DFT results

Crystal, Space group, Case, Functional, Net magnetic moment [μB/atom]
tetragonal Cu₄MnSe₄, "I4̄2m, No. 121", "(001)-oriented surface, d_slab = 11.1 Å", PBEsol, 0.3
Mn2NiAl3, P4/mmm, -, optB86b-vdW, 0.8